Relaxed structures from a DFT study of the aqueous cleavage of the Si-N bond of Si(OH)3-NH2 (a cluster model of silicon nitride) by HF2⁻; 2 further explicit waters

They can include metastable forms and fragments. Learned potentials proposed many of the starting structures.

The reactants' complex (2 F, 10 H, 1 N, 5 O and 1 Si atoms, charge -1, singlet), relaxed in B3LYP-D4 in a continuum of water:
19
pbc="F F F"
O 1.154 -0.74 -1.307
Si 0.97 -1.193 0.218
O 2.054 -2.37 0.51
O -0.488 -1.579 0.761
N 1.474 0.267 1.216
F -2.301 0.074 0.755
F -0.037 1.242 -2.135
O -2.516 0.218 -1.925
O -0.531 2.028 0.361
H 0.66 0.092 -1.684
H 1.443 0.097 2.229
H -1.273 -0.897 0.767
H 2.42 0.603 0.996
H 0.804 1.058 1.011
H 1.959 -2.921 1.303
H -2.533 0.138 -0.943
H -1.624 0.601 -2.098
H -1.274 1.407 0.567
H -0.36 1.875 -0.602

The products' complex (2 F, 10 H, 1 N, 5 O and 1 Si atoms, charge -1, singlet), relaxed in B3LYP-D4 in a continuum of water:
19
pbc="F F F"
O 0.642 -0.798 -1.219
Si -0.727 -1.534 -0.944
O -1.394 -2.342 -2.225
O -1.967 -0.62 -0.402
N 0.569 1.856 -0.883
F -1.381 1.51 0.891
F -0.493 -2.697 0.192
O 0.259 0.594 2.68
O 2.204 -0.588 1.008
H -0.2 1.906 -0.163
H -0.798 -2.895 -2.75
H -1.758 0.21 0.124
H 0.672 0.817 -1.123
H 1.443 2.221 -0.495
H 0.317 2.4 -1.713
H -0.409 0.942 2.024
H -0.213 -0.081 3.189
H 1.676 -0.713 0.178
H 1.558 -0.19 1.632

An intermediate (2 F, 10 H, 1 N, 5 O and 1 Si atoms, charge -1, singlet), relaxed in B3LYP-D4 in a continuum of water:
19
pbc="F F F"
O 1.214 1.302 -0.007
Si 1.08 -0.113 0.882
O 1.128 -0.042 2.55
O 0.696 -1.557 0.123
N -0.812 0.234 1.015
F 2.766 -0.423 0.764
F -2.366 0.381 -1.279
O -0.52 1.988 -2.156
O -1.476 -2.039 -1.642
H 2.12 1.507 -0.282
H 2.01 -0.178 2.926
H 1.467 -2.085 -0.132
H -0.986 1.117 1.503
H -1.275 -0.491 1.572
H -1.271 1.391 -1.886
H 0.139 1.828 -1.45
H -1.336 0.288 0.112
H -0.699 -1.976 -1.05
H -1.878 -1.131 -1.563
